Ge2GaSbTe5 [R3m] by rev-vdW-DF2 -> mean density of states in a window of roughly ±0.2 eV centred on EF 0.336 states/eV per atom
NiO [Fm-3m], -1.6% biaxial strain in the (110) plane by DFT (LDA) (remark: not the ground state) -> mean density of states in a window of roughly ±0.2 eV centred on EF 0.986 states/eV per atom, mean magnitude of the group velocity on the Fermi surface 3.999 10⁵ m/s, largest atomic spin magnetic moment 0.000 Bohr magnetons; vs lab value: unstrained NiO (Fm-3m): ordered moment = 1.81 μB (for Ni, neutron diffraction)
Ti2PdNiSi4 [Pm] by rSCAN (remark: doubtful) -> mean density of states in a window of roughly ±0.2 eV centred on EF 0.280 states/eV per atom
gallium(III) antimonide (GaSb) [P6/mmm] by DFT-PBEsol -> mean density of states in a window of roughly ±0.2 eV centred on EF 0.461 states/eV per atom, mean magnitude of the group velocity on the Fermi surface 11.61 10⁵ m/s